crystal & space group & system & method & remark & atomic volume [Å³/atom] \\
\hline
CsRbO2Cl & Cm & - & DFT (PBEsol) & - & 28.4 \\
Sr3GaO & Pm-3m & - & DFT (LDA) & - & 25.1 \\
CsTlIn$_2$I$_4$ & P2/m, no. 10 & - & BLYP & - & 53.3 \\
In$_4$As$_2$NP & Cm, no. 8 & - & DFT (PBEsol) & - & 23.8 \\
RuNiGe & P4/nmm, no. 129 & - & DFT (r2SCAN) & - & 13.1 \\
Li$_2$TlGaTe$_4$ & I$\bar{4}$, no. 82 & -2% axial strain in the [001] direction & DFT (PBEsol) & - & 31.2 \\
CsO2F2 & C2/m & - & hybrid DFT (HSE06) & doubtful: it relaxed to a cell whose proportions differ from the given one's by over 8% & 24.6 \\
Ti$_2$ZrVGe$_2$ & P$\bar{4}$m2, no. 115 & (001) plane strained biaxially by -1.5% & PET-OMat-S (machine-learned potential) & - & 16.5 \\
InAlGa₂N₃As & Pm & - & r2SCAN-L & - & 14.8 \\
CsLiPdF$_6$ & P312, no. 149 & - & DFT (r2SCAN) & - & 17.5 \\
Mg$_3$Sc$_4$Ir & P4/mmm, no. 123 & - & DFT (PBEsol) & - & 21.1 \\
HfTa$_5$C$_6$ & P$\bar{3}$m1, no. 164 & - & DFT (r2SCAN) & - & 11.3 \\
CdLa3O & Pm-3m & +1% uniaxial strain along [110] & HSE12s & - & 26.6 \\
HfAg$_2$Zn & Fm$\bar{3}$m, no. 225 & - & SCAN & - & 17.0 \\
NbAsS & Immm, no. 71 & - & PET-MAD-S 1.6 (machine-learned potential) & - & 17.7 \\
Pb$_3$CdSe$_4$ & R$\bar{3}$m, no. 166 & - & DFT (PBEsol) & - & 26.8 \\